| crystal | symmetry | case | functional | remark | nearest-neighbour distance dNN of Au (neighbour: Si), charge +1 [Å] | off-center distance of the Au dopant, charge state +1 [Å] |
|---|---|---|---|---|---|---|
| zinc blende GeSi | F4̄3m, cubic | germanium-site gold (Au_Ge) | r²SCAN | this charge state isn't settled | 2.37 | 0.15 |